First-principles data

MoF6 on p(2×2)-O/Ru(0001), 0.25 ML O in hcp hollows, molecular adsorption, coverage 0.99 nm⁻² | rev-vdW-DF2 (remark: partly dissociated, with a bond stretched by over 18%) | length of the shortest adsorbate-to-surface Mo-O bond: 2.13 Å
Mo(NMe2)4 adsorbed on Mo(110), with half a layer of O in threefold hollows (2×1), molecular adsorption, coverage 0.89 nm⁻² | vdW-DF2 | length of the shortest adsorbate-to-surface Mo-O bond: 2.19 Å